PtNiCuAl₃ [No. 156] by vdW-DF-C09 => atomic volume 13.2 Å³/atom
ScGaAlN₃ [No. 107] by PBE0 => computed minimum direct band gap 2.748 eV
Fe₅Ni [No. 123] by LDA+SOC (remark: not the ground state) => magnetic moment per atom 2.07 μB per atom
spinel Fe₂PbO₄ by PBEsol (remark: not the ground state) => magnetic moment per atom 1.25 μB per atom
ordered Ga₀.₄Al₀.₆As₀.₈Sb₀.₂ [No. 160] by r2SCAN => lowest zone-centre optic mode frequency (negative when imaginary) 43.89 cm⁻¹, average lattice thermal conductivity at 300 K 31.48 W/mK, κ_lat ⊥ c at 300 K 36.31 W/mK, c-axis phonon thermal conductivity κ_ph at T = 300 K 21.83 W/mK, average κ_L at 300 K (isotopically pure) 32.03 W/mK
Au2CdI4 [P-42m] by r2SCAN (remark: without LO-TO splitting) => highest phonon wavenumber at q = 0 (without LO–TO splitting) 142 cm⁻¹
Pt2Si [P-62m] by SG4 => D(E) averaged from about 0.2 eV below to about 0.2 eV above E_F 0.203 states/eV per atom
ordered Sr₀.₂₅Ca₀.₇₅Se₂ [No. 3] by r2SCAN => formation enthalpy -1.47 eV/atom
CaZnGe [No. 216], on the lattice of CaZnSn by PBEsol => ⟨d_NN⟩ 2.857 Å, average Ge-site bond length (4 nearest neighbors) 2.857 Å
MgCdZn2Se3S [Cm] by CAM-B3LYP => Hill shear modulus 25.96 GPa, Hill Young's modulus E_H 68.08 GPa, maximum zone-centre vibrational frequency of the computational cell 336.1 cm⁻¹, ΔE_mix vs. I4̄2m MgCdZn₂Se₄ and I4̄2m MgCdZn₂S₄ 4.396 meV per atom, Hill-averaged Poisson ratio 0.311, polycrystalline P-wave velocity 4.560 km s⁻¹
SiGe₅P₆ [No. 8] by rVV10 => formation enthalpy -0.02 eV/atom
ordered ZnSe₀.₅Te₀.₅ [No. 115], +0.5% uniaxial strain along [001] by r²SCAN+D3(BJ) => strain-induced change in total energy 0.102 meV per atom, uniaxial stress (+ tensile, − compressive) 0.211 GPa